Task: estimate the optB88-vdW//rev-vdW-DF2 result for the step HCOOH* → COOH* + H* on TMM-precovered Ru(10-15) (2.2 TMM/nm²) (1.35 nm² cell, tmm: trimethylenemethane) (remark: the same calculation in rev-vdW-DF2 missed its lab check on clean surfaces' barriers; the layer has a lower arrangement that the search missed; the barrier may be too high, as the path starts above the reactants' lowest state; counts from the reactant's rearranged layer; the top may be too high, as its layer is in a higher form than the reactant's; the search may have missed a lower arrangement of the layer; the clean surface's value is doubtful).
Answer: energy of the transition state less that on the clean surface, both relative to the gas 0.42 eV

Q: What does optB88-vdW//rev-vdW-DF2 give for the surface reaction NH3* → NH2* + H* on the (211) face of iridium at an initial methylcyclopentadienyl (MeCp) coverage of 1.6 nm⁻² (slab cell with a surface area of 1.82 nm²) (remark: the same calculation in rev-vdW-DF2 missed its lab check on clean surfaces' barriers; the clean surface's cell may differ in width)?
A: The energy of the transition state less that on the clean surface, both relative to the gas is 0.27 eV.

Task: estimate the RPBE//rev-vdW-DF2 result for the reaction Rh(MeCp)(chd)* + O* → Rh(cyclo[CH2CHCHCHCHCH])(MeCp)* + OH* on Rh(211) precovered with 7.9 O per nm² (1.78 nm² cell, chd: 1,3-cyclohexadiene) (remark: the layer rearranges into a higher form than its reference, and a lower one may exist; it binds differently on the clean surface; the clean surface's cell may differ in width).
Answer: energy of the transition state less that on the clean surface, both relative to the gas 3.35 eV

Q: What does optB88-vdW//rev-vdW-DF2 give for the SiH2I2* → SiHI2* + H* step on Si-terminated CoSi2(111) at an acetylacetonate (acac) precoverage of 3.4 nm⁻² (1.49 nm² cell, acac: acetylacetonate) (remark: the same calculation in rev-vdW-DF2 missed its lab check on clean surfaces' barriers; the layer has a lower arrangement that the search missed; the surface itself rearranges; counts from the reactant's rearranged layer; the top may be too high, as its layer is in a higher form than the reactant's; the clean surface's cell may differ in width; the clean surface's value is doubtful)?
A: The energy of the transition state less that on the clean surface, both relative to the gas is 0.66 eV.

Task: estimate the r²SCAN+rVV10//rev-vdW-DF2 result for Ir(C2H4)* dissociation to Ir* + C2H4* on the Al/Ir-terminated (110) surface of IrAl with a precoverage of 5.9 AlCl per nm² (slab cell with a surface area of 1.02 nm²) (remark: the same calculation in rev-vdW-DF2 missed its lab check on clean surfaces' barriers; the layer rearranges into a higher form than its reference, and a lower one may exist; only an estimate, as no saddle converged; the clean surface's value is doubtful).
Answer: energy of the transition state less that on the clean surface, both relative to the gas -0.99 eV

Task: estimate the r²SCAN+rVV10//rev-vdW-DF2 result for Si2H6(ads) → SiH3SiH2(ads) + H(ads) on C54 TiSi2(111) (Si termination, C6H6 precoverage 1.7 nm⁻²) (slab cell with a surface area of 1.82 nm²) (remark: the same calculation in rev-vdW-DF2 missed its lab check on clean surfaces' barriers; the clean surface's value is doubtful; the clean surface's cell may differ in width).
Answer: energy of the transition state less that on the clean surface, both relative to the gas -0.03 eV

Task: estimate the rev-vdW-DF2 result for the reaction AlH(CH3)2* → AlH(CH3)* + CH3* on Al/Sc-terminated Al3Sc(111) precovered with 3.0 (Cp) per nm² (2.03 nm² cell) (remark: this method missed its lab check on clean surfaces' barriers; the surface itself rearranges; may include a further rebuilding of the surface; the clean surface's cell may differ in width).
Answer: energy of the transition state less that on the clean surface, both relative to the gas 0.58 eV

Task: estimate the r²SCAN+rVV10//rev-vdW-DF2 result for the Cu(dmap)2* to Cu(CH3N(CH3)CH2CH(CH2)O)(dmap)* + H* step on Al-terminated θ-CuAl2(001) at a CH3CH(CH2)CH3 precoverage of 2.7 per nm² (1.83 nm² cell, dmap: 1-dimethylamino-2-propoxide) (remark: the same calculation in rev-vdW-DF2 missed its lab check on clean surfaces' barriers; the surface itself rearranges; the layer rearranges into a higher form than its reference, and a lower one may exist; the search may have missed a lower arrangement of the layer; it binds differently on the clean surface).
Answer: energy of the transition state less that on the clean surface, both relative to the gas 0.44 eV